1. Sc₃Sn₂Zr (space group P4̄m2, No. 115): r²SCAN volume 23.8 Å³/atom
2. Sc4Rh2PdCu (space group R-3m): r²SCAN volume 17.0 Å³/atom